We ran DFT (r2SCAN) on an In atom (bonded to 6 O; 3.70 Å from the defect) at an O vacancy holding one H (charge -1; as H on metal; the missing O was bonded to 3 Ga; nearest metals Ga at 1.6 Å, In at 1.8 Å, Ga at 2.1 Å, Ga at 3.1 Å and Ga at 3.4 Å) in In-Ga-O in the amorphous phase (In:Ga at. ratio 1:5) (remark: such values missed their lab check, which had only other elements; a learned potential made the glass; metals trap two of the electrons, and in HSE06 such forms are almost never as stable as charge +1; the sign means little, as η is near 1) and found that its ¹¹⁵In quadrupolar coupling constant C_Q is 221 MHz and its η_Q is 0.93. When gaseous AgO (name: silver monoxide) is calculated with ωB97M-V//ωB97X-D3(BJ), the multiplicity of the most stable spin state is 2. We ran LAK on r²SCAN geometries on a Zn atom (bonded to 4 O; 3.90 Å from the defect) at an O vacancy (charge 0; the missing O was bonded to 1 In, 1 Ga and 1 Zn; nearest metals Ga at 1.4 Å, Zn at 1.5 Å, In at 2.8 Å, Ga at 3.3 Å and Zn at 3.5 Å) in amorphous multicomponent oxide with In, Ga and Zn cations in a mole ratio of 1:1:4 (remark: such values missed their lab check; a learned potential made the glass) and found that its C_Q (e²qQ/h) of ⁶⁷Zn is -15.8 MHz. When B₂H₆ adsorbed on the clean W(110) surface (coverage 0.88 per nm², intact) is calculated with rev-vdW-DF2 (remark: partly dissociated, with a bond stretched by over 18%; at best metastable, as a reacted form is lower in r2SCAN+rVV10), the shortest bond from adsorbate B to surface W is 2.33 Å.